First-principles data

Crystal & Symmetry & System & Method & Result \\
\hline
fluorite-type iron disilicide & - & applied [110]–[001] shear of +3% & r2SCAN-L & near-Fermi-level density of states (DOS, window half-width ≈ 0.2 eV) 0.876 states/eV per atom; average Fermi velocity 3.998 10⁵ m/s; strain energy 1.392 meV atom⁻¹; τ_shear 1.175 GPa \\
BaYCo2O5 (barium yttrium cobalt oxide) & P4/mmm & treated as non-magnetic & LDA & near-Fermi-level density of states (DOS, window half-width ≈ 0.2 eV) 1.078 states/eV per atom \\